Computed values

| Crystal | Case | Functional | Remark | Result |
|---|---|---|---|---|
| bare (110)-oriented RuAl surface | ordered monolayer of the thiol C6H6S (R-SH → RS* + ½ H2, R = phenyl), Γ = 3.99 molecules nm⁻², 2/cell | rev-vdW-DF2 | this kind of calculation missed its lab check; r2SCAN+rVV10's magnetism here may be an artefact; such changes were mostly too negative; a ring has leant over, and binds through its carbons | change in work function on coating -1.63 eV |
| bare (101̄0)-oriented AlN surface | ordered monolayer of the carboxylic acid C9H18O2 (R-COOH → RCOO* + H*, R = octyl, H* on a surface anion), Γ = 2.59 molecules nm⁻², 2/cell | r²SCAN+rVV10 on rev-vdW-DF2 geometries | this kind of calculation missed its lab check; such changes were mostly too negative | change in work function on coating (the step in the vacuum level, with no band bending) -1.51 eV |
| bare Ni(111) | ordered monolayer of the phosphonic acid C6H7O3P (R-PO(OH)2 → RPO3H* + ½ H2, R = phenyl), 3.85 molecules per nm², 2 per cell | rev-vdW-DF2 | this kind of calculation missed its lab check; such changes were mostly too negative | change in work function on coating -1.86 eV |
| clean rutile TiO₂(110) slab | ordered monolayer of the thiol C6HF5S (R-SH → RS* + H*, R = pentafluorophenyl, H* on a surface anion), Γ = 2.09 molecules nm⁻², 2/cell | r²SCAN+rVV10 on rev-vdW-DF2 geometries | this kind of calculation missed its lab check; sensitive to the slab's thickness; such changes were mostly too negative | change in work function on coating (the step in the vacuum level, with no band bending) 0.05 eV |
| bare WC(0001), ending in W | ordered monolayer of the phosphonic acid C12H27O3P (R-PO(OH)2 → RPO3H* + ½ H2, R = dodecyl), Γ = 3.42 molecules nm⁻², 1/cell | BEEF-vdW on rev-vdW-DF2 geometries | this kind of calculation missed its lab check; such changes were mostly too negative | change in work function on coating -2.43 eV |
| bare (101̄0)-oriented GaN surface | ordered monolayer of the amine C12H27N (R-NH2 → RNH2*, R = dodecyl), Γ = 4.06 molecules nm⁻², 2/cell | optB88-vdW on rev-vdW-DF2 geometries | this kind of calculation missed its lab check; such changes were mostly too negative; protons moved, so the layer isn't quite the equation's product | change in work function on coating (the step in the vacuum level, with no band bending) -1.83 eV |
| bare (1̄11)-oriented monoclinic ZrO₂ surface | ordered monolayer of the thiol C6H5F9S (R-SH → RS* + H*, R = 1H,1H,2H,2H-perfluorohexyl, H* on a surface anion), Γ = 2.25 molecules nm⁻², 1/cell | optB88-vdW on rev-vdW-DF2 geometries | this kind of calculation missed its lab check; such changes were mostly too negative | change in work function on coating (the step in the vacuum level, with no band bending) -0.40 eV |
| bare tetragonal SrTiO3(001), TiO2-ended | ordered monolayer of the thiol C8H18S (R-SH → RS* + H*, R = octyl, H* on a surface anion), Γ = 4.95 molecules nm⁻², 3/cell | optB88-vdW on rev-vdW-DF2 geometries | this kind of calculation missed its lab check; such changes were mostly too negative; protons moved, so the layer isn't quite the equation's product | change in work function on coating (the step in the vacuum level, with no band bending) -0.27 eV |
| bare Rh(111) surface | ordered monolayer of the phosphonic acid C11H26NO3P (R-PO(OH)2 → RPO3H* + ½ H2, R = 11-aminoundecyl), Γ = 3.22 molecules nm⁻², 1/cell | BEEF-vdW on rev-vdW-DF2 geometries | this kind of calculation missed its lab check; such changes were mostly too negative | change in work function on coating -1.78 eV |
| pristine α-Al₂O₃(11̄02) | ordered monolayer of the phosphonic acid C18H39O3P (R-PO(OH)2 → RPO3H* + H*, R = octadecyl, H* on a surface anion), Γ = 4.11 molecules nm⁻², 1/cell | BEEF-vdW on rev-vdW-DF2 geometries | this kind of calculation missed its lab check; such changes were mostly too negative | change in work function on coating (the step in the vacuum level, with no band bending) -1.07 eV |
| bare (110)-oriented RuO₂ surface | ordered monolayer of the thiol C4H10S (R-SH → RS* + H*, R = butyl, H* on a surface anion), Γ = 5.1 molecules nm⁻², 2/cell | optB88-vdW on rev-vdW-DF2 geometries | this kind of calculation missed its lab check; r2SCAN+rVV10's magnetism here may be an artefact; such changes were mostly too negative; noisy by about 0.05 eV; without spin, though the layer may be magnetic | change in work function on coating -2.22 eV |
| clean hexagonal La₂O₃(0001) slab | ordered monolayer of the carboxylic acid C9H18O2 (R-COOH → RCOO* + H*, R = octyl, H* on a surface anion), Γ = 4.99 molecules nm⁻², 2/cell | rev-vdW-DF2 | this kind of calculation missed its lab check; such changes were mostly too negative; includes a rearrangement of the surface | change in work function on coating (the step in the vacuum level, with no band bending) -0.53 eV |
| bare Al(111) surface | ordered monolayer of the phosphonic acid C11H25O3P (R-PO(OH)2 → RPO3H* + ½ H2, R = undecyl), Γ = 4.15 molecules nm⁻², 2/cell | optB88-vdW on rev-vdW-DF2 geometries | this kind of calculation missed its lab check; such changes were mostly too negative; noisy by about 0.05 eV; a thicker slab binds a little more weakly | change in work function on coating -1.70 eV |
| bare Ru(10-10) | ordered monolayer of the amine C12H27N (R-NH2 → RNH2*, R = dodecyl), 3.49 molecules per nm², 2 per cell | rev-vdW-DF2 | this kind of calculation missed its lab check; such changes were mostly too negative | change in work function on coating -2.34 eV |
| β-Ga₂O₃, clean (010) surface | ordered monolayer of the thiol C10H5F17S (R-SH → RS* + H*, R = 1H,1H,2H,2H-perfluorodecyl, H* on a surface anion), Γ = 1.46 molecules nm⁻², 1/cell | optB88-vdW on rev-vdW-DF2 geometries | this kind of calculation missed its lab check; such changes were mostly too negative | change in work function on coating (the step in the vacuum level, with no band bending) -0.94 eV |
| bare Ta(110) surface | ordered monolayer of the thiol C11H22S (R-SH → RS* + ½ H2, R = undec-10-enyl), Γ = 5.21 molecules nm⁻², 2/cell | rev-vdW-DF2 | this kind of calculation missed its lab check; such changes were mostly too negative | change in work function on coating -2.22 eV |
| bare Re(0001) surface | ordered monolayer of the amine C12H27N (R-NH2 → RNH2*, R = dodecyl), Γ = 4.36 molecules nm⁻², 2/cell | r²SCAN+rVV10 on rev-vdW-DF2 geometries | this kind of calculation missed its lab check; such changes were mostly too negative | change in work function on coating -2.97 eV |
| bare wurtzite ZnO(101̄0) | ordered monolayer of the phosphonic acid C11H23O3P (R-PO(OH)2 → RPO3H* + H*, R = undec-10-enyl, H* on a surface anion), Γ = 2.39 molecules nm⁻², 2/cell | r²SCAN+rVV10 on rev-vdW-DF2 geometries | this kind of calculation missed its lab check; such changes were mostly too negative; protons moved, so the layer isn't quite the equation's product | change in work function on coating (the step in the vacuum level, with no band bending) 0.12 eV |
| bare Pt(111) surface | ordered monolayer of the amine C4H11N (R-NH2 → RNH2*, R = butyl), Γ = 4.28 molecules nm⁻², 2/cell | rev-vdW-DF2 | this kind of calculation missed its lab check; such changes were mostly too negative | change in work function on coating -3.43 eV |
| bare tetragonal W₂N(001), of the β-Mo₂N type | ordered monolayer of the amine C4H11N (R-NH2 → RNH2*, R = butyl), Γ = 5.46 molecules nm⁻², 1/cell | optB88-vdW on rev-vdW-DF2 geometries | this kind of calculation missed its lab check; such changes were mostly too negative; noisy by about 0.05 eV; its size may be too small, as electrons can leak through the layer | change in work function on coating -2.54 eV |
| bare NiAl(110) | ordered monolayer of the phosphonic acid C2H7O3P (R-PO(OH)2 → RPO3H* + ½ H2, R = ethyl), 4.33 molecules per nm², 1 per cell | r²SCAN+rVV10 on rev-vdW-DF2 geometries | this kind of calculation missed its lab check; such changes were mostly too negative | change in work function on coating -2.07 eV |
| clean rutile SnO₂(110) slab | ordered monolayer of the thiol C11H24S (R-SH → RS* + H*, R = undecyl, H* on a surface anion), Γ = 4.66 molecules nm⁻², 2/cell | r²SCAN+rVV10 on rev-vdW-DF2 geometries | this kind of calculation missed its lab check; sensitive to the slab's thickness; such changes were mostly too negative; may be far off, as the layer closes the slab's gap | change in work function on coating (the step in the vacuum level, with no band bending) -2.35 eV |
| adsorbate-free θ-phase TaN(0001) with Ta as the top layer | ordered monolayer of the phosphonic acid C12H27O3P (R-PO(OH)2 → RPO3H* + ½ H2, R = dodecyl), Γ = 3.84 molecules nm⁻², 2/cell | rev-vdW-DF2 | this kind of calculation missed its lab check; such changes were mostly too negative; a head's P has sunk onto the metal, so it's no plain phosphonate; a packing with broken molecules is lower, so the layer may not last; a proton has passed between the heads, so the equation gives their average form | change in work function on coating -2.15 eV |
| clean rutile GeO₂(110) slab | ordered monolayer of the amine C12H27N (R-NH2 → RNH2*, R = dodecyl), Γ = 3.74 molecules nm⁻², 2/cell | rev-vdW-DF2 | this kind of calculation missed its lab check; sensitive to the slab's thickness; such changes were mostly too negative | change in work function on coating (the step in the vacuum level, with no band bending) -3.23 eV |
| OH/NH-terminated β-Si₃N₄(0001) (6.0 and 6.0 nm⁻², respectively) | ordered monolayer of the silanetriol C7H10O3Si (O-H* + R-Si(OH)3 → O-Si(OH)2R* + H2O, R = benzyl), Γ = 2 molecules nm⁻², 1/cell | r²SCAN+rVV10 on rev-vdW-DF2 geometries | this kind of calculation missed its lab check; such changes were mostly too negative; the silanes aren't cross-linked | change in work function on coating (the step in the vacuum level, with no band bending) -0.79 eV |
| bare Ag(111) surface | ordered monolayer of the alcohol C4H10O (R-OH → RO* + ½ H2, R = butyl), Γ = 4.63 molecules nm⁻², 1/cell | r²SCAN+rVV10 on rev-vdW-DF2 geometries | this kind of calculation missed its lab check; such changes were mostly too negative | change in work function on coating -0.81 eV |
| bare Ir(111) surface | ordered monolayer of the carboxylic acid C7HF5O2 (R-COOH → RCOO* + ½ H2, R = pentafluorophenyl), Γ = 3.93 molecules nm⁻², 2/cell | rev-vdW-DF2 | this kind of calculation missed its lab check; such changes were mostly too negative | change in work function on coating -0.44 eV |
| bare (100)-oriented TiC surface | ordered monolayer of the amine C12H27N (R-NH2 → RNH2*, R = dodecyl), Γ = 4.29 molecules nm⁻², 2/cell | r²SCAN+rVV10 on rev-vdW-DF2 geometries | this kind of calculation missed its lab check; such changes were mostly too negative | change in work function on coating -2.34 eV |
| bare (100)-oriented TiN surface | ordered monolayer of C6H6O (R-OH → RO* + ½ H2, R = phenyl), Γ = 3.74 molecules nm⁻², 1/cell | optB88-vdW on rev-vdW-DF2 geometries | this kind of calculation missed its lab check; such changes were mostly too negative; noisy by about 0.05 eV | change in work function on coating 0.89 eV |
| bare CoSi2(111), ending in a Si-Co-Si trilayer | ordered monolayer of the carboxylic acid C13H26O2 (R-COOH → RCOO* + ½ H2, R = dodecyl), Γ = 3.28 molecules nm⁻², 2/cell | BEEF-vdW on rev-vdW-DF2 geometries | this kind of calculation missed its lab check; such changes were mostly too negative | change in work function on coating -2.23 eV |
| bare W(110) surface | ordered monolayer of the carboxylic acid C11H5F17O2 (R-COOH → RCOO* + ½ H2, R = 1H,1H,2H,2H-perfluorodecyl), Γ = 3.54 molecules nm⁻², 1/cell | r²SCAN+rVV10 on rev-vdW-DF2 geometries | this kind of calculation missed its lab check; such changes were mostly too negative; a carboxylate has bent over, and binds through its carbon too | change in work function on coating 0.48 eV |
| bare Cu(100) surface | ordered monolayer of the carboxylic acid C7H5F9O2 (R-COOH → RCOO* + ½ H2, R = 1H,1H,2H,2H-perfluorohexyl), Γ = 2.25 molecules nm⁻², 1/cell | r²SCAN+rVV10 on rev-vdW-DF2 geometries | this kind of calculation missed its lab check; such changes were mostly too negative | change in work function on coating -0.03 eV |